formula & symmetry & method & result \\
\hline
Ca2Ag3 & R-3m & r2SCAN & interband ε2 at 0.5 eV 44; interband ε2 at 0.75 eV 38; interband ε2 at 1 eV 33; interband ε2 at 1.25 eV 26; interband ε2 at 1.5 eV 17; interband ε2 at 2 eV 7.9 \\
MgCd2O3 & No. 9 & r2SCAN & bulk modulus 112 GPa \\
Fe4RhIr & No. 12 & r2SCAN & bulk modulus 211 GPa \\
Ti10Si3As3 & No. 189 & r2SCAN & ωp 2.37 eV; Fermi velocity vF (rms) 2.30 ×10⁵ m/s; ρλ 21.9 ×10⁻¹⁶ Ω m²; lowest plasma frequency ωp 1.54 eV; plasma frequency along the direction where it is highest 3.49 eV; ρ0λ along the best axis 11.3 ×10⁻¹⁶ Ω m² \\
YMgPt & No. 189 & r2SCAN & G 26.3 GPa; Young's modulus 71.9 GPa; ν 0.37; mass per unit volume 8.04 g cm⁻³; bulk modulus B 91.2 GPa; A^U 0.08 \\
Zr2Pd3Au3 & No. 155 & r2SCAN & volume per atom 17.5 Å³ per atom \\
Y6PtTe3S2 & No. 12 & r2SCAN+rVV10 & C11 123 GPa; C12 34.8 GPa; C13 44.9 GPa; C22 121 GPa; C23 44.5 GPa; C33 107 GPa \\
Rb2UHfO6 & Fm-3m & r2SCAN shifted to the HSE06 gap & n∞ 2.06; high-frequency dielectric constant ε∞ 4.23; RI at 589 nm 2.12; Abbe coefficient 23; direct absorption edge (α = 1 μm⁻¹) 4.29 eV; theoretical blueshift of the absorption onset from the bandgap 0.56 eV \\
Cu7S4 & No. 62 & r2SCAN & Cu-3d N(EF) per eV per Cu atom 0.31; S-3p N(EF) per eV per S atom 0.48 \\
CuAg8 & P-31m & r2SCAN & avg. Bader charge (Cu) 0.12 e; avg. Bader charge (Ag) -0.02 e \\
K2Cu2NpSe4 & No. 12 & HSE06 & theoretical bandgap energy 1.22 eV \\
Mn3Te4 & No. 12 & r2SCAN & volume per atom 26.3 Å³ per atom \\
Hf2CrB6 & No. 191 & r2SCAN & theoretical bandgap energy 0.00 eV \\
RuP3O9 & No. 15 & r2SCAN & bulk-to-shear modulus ratio 1.70; longitudinal sound velocity vL 6.14 km s⁻¹; vt 3.52 km s⁻¹; Debye-averaged speed of sound 3.91 km s⁻¹; Debye temperature TD 503 K; minimum lattice thermal conductivity κ_min 1.4 W m-1 K-1 \\
CrNi & No. 123 & r2SCAN & C11 308 GPa; C12 28.2 GPa; C13 119 GPa; C33 300 GPa; C44 157 GPa; C66 49.6 GPa \\
NaCu4S4 & No. 164 & r2SCAN & density of states at the Fermi energy 0.24 per eV per atom \\